r2SCAN+rVV10 run on monoclinic ClF5Sc2 (C2/m, No. 12) finished: calculated bandgap = 4.95 eV
DFT-HSE06 run on orthorhombic LaInO3 (Pnma) finished: calculated bandgap = 4.34 eV